MACE-MPA-0 (machine-learned potential) predicts that orthorhombic intermetallic Fe5Pt4Ni (space group Pmmm, #47) (remark: without LO-TO splitting) has a highest zone-center phonon of 225 cm⁻¹.

DFT (PBEsol) gives orthorhombic intermetallic SrYMg4Pt2 (space group Amm2, #38) (remark: without LO-TO splitting) a highest zone-center phonon of 265 cm⁻¹.

DFT (PBEsol) predicts that trigonal silver tin antimonide (AgSnSb) (space group P3m1, #156) (remark: without LO-TO splitting) has a highest zone-center phonon of 134 cm⁻¹.

DFT (PBEsol) gives cubic intermetallic Pt7Ag (space group Fm-3m, #225) (remark: without LO-TO splitting) a highest zone-center phonon of 218 cm⁻¹.

SevenNet-l3i5 (machine-learned potential) predicts that tetragonal ScBi2O4Cl (space group P4/mmm, #123) (remark: without LO-TO splitting) has a highest zone-center phonon of 541 cm⁻¹.

DFT (PBEsol) predicts that tetragonal strontium silver antimonide (SrAg4Sb4) (space group I4/m, #87) (remark: without LO-TO splitting) has a highest zone-center phonon of 193 cm⁻¹.

rVV10 predicts that triclinic C10HgMn2O10 (space group P-1, #2) (ε_biax = +4.5% in the (010) plane, all other strains zero) (remark: without LO-TO splitting) has a highest zone-center phonon of 2045 cm⁻¹.

DFT (PBEsol) gives MoCo2Pt (space group P4/mmm) (remark: without LO-TO splitting) a highest zone-center phonon of 221 cm⁻¹.

PET-OMat-S (machine-learned potential) gives monoclinic Ga6SbN2As5 (space group Cm, #8) (remark: without LO-TO splitting) a highest zone-center phonon of 491 cm⁻¹.

PET-MAD-S 1.6+D3(BJ) (machine-learned potential) predicts that tetragonal magnesium lead mercury telluride (MgPbHg2Te4) (space group I-42m, #121) (remark: without LO-TO splitting) has a highest zone-center phonon of 249 cm⁻¹.

rVV10 predicts that rhombohedral COSe (space group R3m, #160) (+4.5% isotropic strain within the (10-10) plane) (remark: without LO-TO splitting) has a highest zone-center phonon of 1915 cm⁻¹.

PET-MAD-S 1.6 (machine-learned potential) predicts that hexagonal zirconium indium cadmium carbide (Zr4InCdC2) (space group P-6m2, #187) (remark: without LO-TO splitting) has a highest zone-center phonon of 542 cm⁻¹.

PET-OMat-S (machine-learned potential) predicts that hexagonal niobium chromium germanide (NbCr6Ge6) (space group P6/mmm, #191) (remark: without LO-TO splitting) has a highest zone-center phonon of 342 cm⁻¹.

DFT (PBEsol) predicts that NbTa2W8 (space group C2/m) (remark: without LO-TO splitting) has a highest zone-center phonon of 254 cm⁻¹.

PET-OMat-S (machine-learned potential) predicts that monoclinic strontium tin copper selenide (SrSnCuSe3) (space group P2_1/m, #11) (remark: without LO-TO splitting) has a highest zone-center phonon of 180 cm⁻¹.

PET-MAD-S 1.6+D3(BJ) (machine-learned potential) gives triclinic C18H10Cl2O2S2 (space group P-1, #2) (uniaxial strain ∥ [100]: -2.4%) (remark: without LO-TO splitting) a highest zone-center phonon of 3201 cm⁻¹.

PET-MAD-S 1.6 (machine-learned potential) predicts that orthorhombic In6PAs5 (space group C222, #21) (remark: without LO-TO splitting) has a highest zone-center phonon of 298 cm⁻¹.

MACE-MPA-0 (machine-learned potential) gives Y5NiTe4 (space group I4/m) (remark: without LO-TO splitting) a highest zone-center phonon of 183 cm⁻¹.

DFT (PBEsol) gives SrPbCr2O8 (space group I-4m2) (remark: without LO-TO splitting) a highest zone-center phonon of 897 cm⁻¹.

SevenNet-l3i5 (machine-learned potential) predicts that orthorhombic intermetallic ScCuAlSn (space group Pmmm, #47) (remark: without LO-TO splitting) has a highest zone-center phonon of 253 cm⁻¹.

PET-MAD-S 1.6 (machine-learned potential) predicts that In2Ga3N2Sb3 (space group R3m) (remark: without LO-TO splitting) has a highest zone-center phonon of 597 cm⁻¹.

DFT (PBEsol) predicts that tetragonal intermetallic Au7Li (space group I4/mmm, #139) (remark: without LO-TO splitting) has a highest zone-center phonon of 317 cm⁻¹.

hybrid DFT (HSE06) gives LaLu5Ru4Ni2 (space group I4/mmm) (remark: without LO-TO splitting) a highest zone-center phonon of 175 cm⁻¹.

DFT (PBEsol) gives tetragonal Mg2ZnS2Se (space group I4mm, #107) (remark: without LO-TO splitting) a highest zone-center phonon of 305 cm⁻¹.

PET-OMAD-S+D3(BJ) (machine-learned potential) gives monoclinic CF4 (perfluoromethane) (space group C2/c, #15) (remark: without LO-TO splitting) a highest zone-center phonon of 1248 cm⁻¹.

MACE-MPA-0 (machine-learned potential) predicts that rocksalt chromium monocarbide (ε_biax = -3% in the (001) plane, all other strains zero) (remark: without LO-TO splitting) has a highest zone-center phonon of 435 cm⁻¹.

EAM (force field) predicts that Co3Ni2Cu2 (space group C2/m) (remark: without LO-TO splitting) has a highest zone-center phonon of 288 cm⁻¹.

PET-OMat-S (machine-learned potential) gives tetragonal intermetallic TiNi2In (space group P4/mmm, #123) (remark: without LO-TO splitting) a highest zone-center phonon of 259 cm⁻¹.

EAM (force field) gives orthorhombic intermetallic Co2PtCu (space group Pmmm, #47) (remark: without LO-TO splitting) a highest zone-center phonon of 281 cm⁻¹.

DFT (PBEsol) predicts that monoclinic intermetallic Ru7Al3 (space group C2/m, #12) (remark: without LO-TO splitting) has a highest zone-center phonon of 353 cm⁻¹.

DFT (PBEsol) predicts that Au2Pb (space group Fd-3m) (-0.5% biaxial strain in the (001) plane) (remark: without LO-TO splitting) has a highest zone-center phonon of 187 cm⁻¹.

rVV10 predicts that monoclinic C2H2N6O4 (space group P2_1/c, #14) (P = 1.5 GPa) (remark: without LO-TO splitting) has a highest zone-center phonon of 3112 cm⁻¹.